Computed values

* one C atom on a free-standing trigonal-prismatic (1H) MoS$_{2}$ monolayer with one missing S in each face at the closest possible spacing: r2SCAN+rVV10 (remark: r2SCAN+rVV10 missed the one such barrier measured) energy relative to the free atom (at the transition state for passing through) -7.55 eV
* one Se atom on free-standing monolayer h-BN with a single B vacancy whose 3 rim atoms are replaced by O: rev-vdW-DF2 on r2SCAN+rVV10 geometries (remark: r2SCAN+rVV10 missed the one such barrier measured; bonds of the sheet break open; partly strain, at r2SCAN+rVV10's lattice constant) energy relative to the free atom (at the transition state for passing through) 2.62 eV, energy relative to an adatom on the pristine sheet (at the transition state for passing through) 3.28 eV
* single Re atom on freestanding 1H-MoSe$_{2}$ monolayer with one Se vacancy in the top Se layer: HSE06+rVV10 on r2SCAN+rVV10 geometries (remark: the same calculation in r2SCAN+rVV10 missed its lab check; the top is a crossing of two electronic states) energy relative to the free atom (at the transition state for passing through) -1.06 eV, energy relative to an adatom on the pristine sheet (at the transition state for passing through) -0.05 eV
* one zirconium atom on an unsupported 1T-phase PtS$_{2}$ monolayer with one sulfur vacancy on the upper side: rev-vdW-DF2 on r2SCAN+rVV10 geometries (remark: the same calculation in r2SCAN+rVV10 missed its lab check) energy relative to the free atom (at the transition state for passing through) -4.57 eV, energy relative to an adatom on the pristine sheet (at the transition state for passing through) 1.16 eV